When GaAl2AsSe3 (space group Cm) (gap: HSE06, wavelength: 589, thickness: 500) is calculated with r2SCAN with spin-orbit coupling, by independent particles and with the shift to HSE06's gap (remark: rough), the absorption coefficient at 589 nm with SOC is 0.52 per μm.